Compound; Symmetry; System; Method; Remark; ΔE_sub [eV]
Cu2ZnSiSe4; I-4; Al substituting for Zn, 1 in 4; LDA; doubtful: it includes the strain energy of another functional's geometry; 0.70